Calculated properties

ordered Mg0.5Zn0.25Cd0.25O in C2/m / r2SCAN (remark: doubtful) / hole eff. mass (directional harmonic avg.) 1.066 m₀
Cu6Pb in R-3m / r2SCAN / near-Fermi-level density of states (DOS, window half-width ≈ 0.2 eV) 0.293 states/eV per atom
Be2Zn5S7 in R3m / HISS (remark: doubtful) / average electron effective mass 0.29 m₀
ZrPo in P63/mmc, +1.5% uniaxial strain along [1-100], other dimensions held / MS1 (remark: doubtful) / mean carrier speed at the Fermi energy 3.717 10⁵ m/s
B5AlN4P2 in R3, -0.5% equibiaxial strain in (0001) / GFN1-xTB (tight binding) / V/N 9.1 Å³ per atom
ordered LiHf0.5Zr1.5N3 in Cm, P = 6 GPa / PET-OMat-S (machine-learned potential) / V/N 11.4 Å³ per atom
Ag7In in Pmmm / vdW-DF3-opt2 / E_form -0.01 eV/atom
ordered Ba0.5Ca0.5AgAs in P-3m1 / PBEsol / elastic tensor component C44 31.57 GPa / polycrystalline Poisson's ratio ν (Hill average) 0.255 / longitudinal sound velocity vl (polycrystalline) 4.023 km/s / transverse elastic wave velocity in the polycrystal 2.307 km/s / elastic Debye temperature θD 264.3 K
C6H2Al2Cl2O4 in P-1 / LDA / calculated band gap 2.00 eV
LiTiRhPb in F-43m, on the lattice of LiZrRhPb / r2SCAN / bulk modulus 86 GPa
HfZr2NiSi4 in Pm, -2.25% equibiaxial strain in (010) / MS2 / near-Fermi-level density of states (DOS, window half-width ≈ 0.2 eV) 0.466 states/eV per atom
ZnHfS3 in R-3, P = 6 GPa / HSE06@PBE / calculated band gap 2.05 eV
W2TiTe6 in P-6m2 / rVV10 / V/N 28.0 Å³ per atom
BiOI (bismuth oxyiodide), freestanding sheet / SCAN / ionisation energy 6.59 eV
Fe12NiPd3 in Pm-3m / PET-OMat-S (machine-learned potential) / E_form 0.08 eV/atom
C52H32N6 in P-1, at 0.5 GPa / DD-RSH-CAM / calculated lowest direct band-gap energy E_dir 3.708 eV